* aqueous cleavage of the Si-Cl bond of Si(OSiH3)3-Cl (a cluster model of SiO2 with leftover Cl) by F⁻, associative pathway, 3 additional explicit waters, etchant concentration 1 mol/L: B3LYP-D4/C-PCM (remark: this method missed its lab check) Gibbs free energy at 25 °C of the upper point relative to the lower point (points taken from the ωB97M-V barrier) 57.3 kJ/mol
* aqueous HF₂⁻ attack on the Si-H bond of the H-rich nitride or polysilazane model cluster SiH(NH₂)₂-H, associative pathway, 3 additional explicit waters, etchant concentration 1 mol/L: B3LYP-D4/C-PCM (remark: this method missed its lab check; probably overstates the barrier, as another protonated group would leave first) Gibbs free energy at 25 °C of the upper point relative to the lower point (points taken from the ωB97M-V barrier) 96.2 kJ/mol
* Si–O bond cleavage in SiF₃-OSiH₃ (SiO₂ cluster model) by acetic acid in aqueous solution, associative pathway, 3 additional explicit waters, etchant concentration 1 mol/L: B3LYP-D4/C-PCM (remark: this method missed its lab check) Gibbs free energy at 25 °C of the upper point relative to the lower point (points taken from the ωB97M-V barrier) 60.0 kJ/mol
* reaction of the SiO₂ model cluster Si(OSiH₃)₃-OSiH₃ with two molecules of HF in water that breaks the Si–O bond, 1 M pre-complexed etchant, +3 explicit H2O, associative route: B3LYP-D4/C-PCM (remark: this method missed its lab check) Gibbs free energy at 25 °C of the upper point relative to the lower point (points taken from the ωB97M-V barrier) 79.3 kJ/mol